Computed values

According to DD-PBE0 on HSE06 geometries, a Ni substitutional in diamond cubic silicon (charge -2, spin 1, about C3v symmetry, nucleus: Si with 1 Ni at 2.26 Å and 3 Si at 2.35 to 2.37 Å, 2.26 Å from the atom with the most spin, mean of 3 alike) (remark: the isotropic part lacks core polarization) has an isotropic ²⁹Si hyperfine coupling a of -72.3 MHz and an axial ²⁹Si hyperfine coupling b (A∥ = a + 2b) of -7.48 MHz.